Calculated properties

Crystal & System & Theory & Remark & ΔE between final and initial polarization states, E$_{final}$ − E$_{initial}$, with dopants kept on their original sites [meV per formula unit] & Half the switched polarization along c [μC/cm2] \\
\hline
cation-codoped polar orthorhombic Hf$_{0.5}$Zr$_{0.5}$O$_{2}$ containing Mg (3.12% of cation sites) and Ta (6.25% of cation sites) & unstressed, a single quasi-random Zr$_{15}$Hf$_{14}$Ta$_{2}$MgO$_{64}$ supercell, uniform P reversal in which polar and spacer layers trade places & r²SCAN+rVV10 & not checked against measurements & -0.9 & 53.5 \\